Calculated properties

Compound  Functional  Remark  Result
amorphous P0.7Y0.3O1.6N0.4 on GaN  r2SCAN with hybrid band edges  a learned potential made the glass; this method failed a lab check: barrier for electrons  conduction band discontinuity (P0.7Y0.3O1.6N0.4 relative to GaN) 3.534 eV
body-centered cubic W (110) contact on hexagonal In2Se3 (10-10)  r2SCAN+rVV10 with HSE06 band edges  this method failed a lab check: a barrier's change between two metals on one substrate  electron Schottky barrier 0.15 eV; hole Schottky barrier 1.72 eV
WB2 on 4H-SiC(000-1)  r2SCAN with HSE06 band edges  this method failed its lab check  electron Schottky barrier 0.48 eV; hole Schottky barrier 2.66 eV
Mo (110)/Si2N2O (110)  r2SCAN+rVV10 with HSE06 band edges  -  electron Schottky barrier 3.72 eV